Calculated properties

crystal  functional  remark  result
silver(111) [Fm-3m]/dicalcium stannide (001) [Pnma] stack  r²SCAN+rVV10 with HSE06 band edges  this method failed a lab check: a barrier's change between two metals on one substrate  φBn 0.478 eV; φBp -0.0987 eV
gold(110) [Fm-3m]/antimony selenide (100) [Pnma] stack  r²SCAN+rVV10 with HSE06 band edges  this method failed a lab check: a barrier's change between two metals on one substrate  φBn 0.388 eV; φBp 0.953 eV
P4/mmm FePt(001) on F-43m AlAs(110)  r²SCAN+rVV10 with HSE06 band edges  this method failed a lab check: a barrier's change between two metals on one substrate  φBn 0.791 eV; φBp 1.19 eV
Nb4N5(001) [I4/m]/germanium telluride (100) [Fm-3m] stack  r²SCAN+rVV10 with HSE06 band edges  this method failed a lab check: a barrier's change between two metals on one substrate  φBn -0.0162 eV; φBp 0.298 eV
monolayer WSe2 on In(101)  r²SCAN+rVV10 with HSE06 band edges  this method failed a lab check: a barrier's change between two contacts, against spectra  φBn 0.485 eV; φBp 1.26 eV
Pd3Te2(010) [Cmcm]/palladium disulfide (001) [Pbca] stack  r²SCAN+rVV10 with HSE06 band edges  this method failed a lab check: a barrier's change between two metals on one substrate  φBn 0.322 eV; φBp 0.584 eV
Fm-3m Au(100) on I-43d Bi4Ge3O12(110)  r²SCAN+rVV10 with HSE06 band edges  this method failed a lab check: a barrier's change between two metals on one substrate  φBn 2.54 eV; φBp 2.04 eV
zirconium silicon sulfide (001) [P4/nmm]/zinc tin phosphide (100) [I-42d] stack  r²SCAN+rVV10 with HSE06 band edges  this method failed a lab check: a barrier's change between two metals on one substrate  φBn 0.480 eV; φBp 1.24 eV
interface between potassium(110) and lanthanum oxide (0001)  r²SCAN+rVV10 with HSE06 band edges  -  φBn 0.737 eV
zirconium disilicide (010) [Cmcm]/Mg4Nb2O9(0001) [P-3c1] stack  r²SCAN+rVV10 with HSE06 band edges  this method failed a lab check: a barrier's change between two metals on one substrate  φBn 0.584 eV; φBp 4.66 eV
Pm-3m ScPt(110) on P212121 BaSiO3(001), fit 2  r²SCAN+rVV10 with HSE06 band edges  this method failed a lab check: a barrier's change between two metals on one substrate  φBn 1.00 eV; φBp 5.46 eV
divanadium carbide (010) [Pbcn]/gallium oxide (0001) [R-3c] stack  r²SCAN+rVV10 with HSE06 band edges  this method failed a lab check: a barrier's change between two metals on one substrate  φBn 0.593 eV; φBp 4.04 eV
Fm-3m Al(111) on P2/c InNbO4(110)  r²SCAN+rVV10 with HSE06 band edges  this method failed a lab check: a barrier's change between two metals on one substrate  φBn 0.486 eV; φBp 4.38 eV
niobium arsenide (001) [I41md]/cadmium tin phosphide (110) [I-42d] stack  r²SCAN+rVV10 with HSE06 band edges  this method failed a lab check: a barrier's change between two metals on one substrate  φBn 0.456 eV; φBp 0.743 eV
Mo3Ge(111) [Pm-3n]/strontium zinc oxide (001) [Pnma] stack  r²SCAN+rVV10 with HSE06 band edges  this method failed a lab check: a barrier's change between two metals on one substrate  φBn 1.15 eV; φBp 2.71 eV
interface between zirconium monogermanide and silicon(111)  r²SCAN with HSE06 band edges  -  φBn 0.245 eV; φBp 0.874 eV